DFT results

crystal	symmetry	theory	energy of mixing ΔE_mix (reference states: AlN and BN, both in space group P63mc) [meV atom⁻¹]
orthorhombic AlBN2	Pmc2_1	PET-OMat-S (machine-learned potential)	247.8